## rhombohedral Na₃CuCl₆ in R3̄m, #166
r²SCAN+rVV10 results
in-plane (ab) electron effective mass: 0.94 m_0
electron effective mass me* along the c direction: 0.84 m_0

## trigonal BaFeRhO₆ in P312, #149
r²SCAN+U results
in-plane (ab) electron effective mass: 18 m_0

## monoclinic MnInF₅ in C2/c, #15
r²SCAN+U results
effective mass of electrons along the crystallographic b axis: 0.53 m_0
conduction-band effective mass normal to that direction: 0.55 m_0

## triclinic C₉H₉NNaO₇PS in P1̄, #2
r²SCAN+rVV10 results
effective mass of electrons along the crystallographic b axis: 1.6 m_0
electron effective mass at 6° from the normal to the bc plane: 9.8 m_0

## tetragonal Cs₂BaSnO₄ in I4̄, #82
r²SCAN+rVV10 results
in-plane (ab) electron effective mass: 0.43 m_0
electron effective mass me* along the c direction: 0.42 m_0

## trigonal Cs₂PtAs₂S₆ in P3̄, #147
r²SCAN+rVV10 results
in-plane (ab) electron effective mass: 0.68 m_0
electron effective mass me* along the c direction: 3.1 m_0

## monoclinic K₂Ti₈O₁₇ in C2/m, #12
r2SCAN results
electron effective mass along a: 6.3 m_0
effective mass of electrons along the crystallographic b axis: 7.3 m_0

## monoclinic Cs₃La₂TbSe₆ in C2/m, #12
r²SCAN+rVV10 results
effective mass of electrons along the crystallographic b axis: 0.51 m_0
effective electron mass at 6° to the a direction: 0.52 m_0
effective electron mass at 6° to the ab-plane normal: 0.61 m_0

## monoclinic Tl₂Tb₂HfSe₆ in C2/m, #12
r²SCAN+rVV10 results
effective mass of electrons along the crystallographic b axis: 0.33 m_0
effective mass of electrons at an angle of 18° to [101]: 1.5 m_0
effective mass of electrons at an angle of 9° to [101̄]: 2.7 m_0

## orthorhombic MgMnSe₂ in Pna2₁, #33
r²SCAN+rVV10 results
effective mass of electrons along the crystallographic b axis: 0.39 m_0
electron effective mass me* along the c direction: 0.55 m_0
electron effective mass along a: 0.59 m_0

## trigonal AlSiAsSe in P3m1, #156
r²SCAN+rVV10 results
in-plane (ab) electron effective mass: 0.58 m_0
electron effective mass me* along the c direction: 0.36 m_0

## trigonal CaBe₂P₂ in P3̄m1, #164
r2SCAN results
in-plane (ab) electron effective mass: 0.31 m_0
electron effective mass me* along the c direction: 6.5 m_0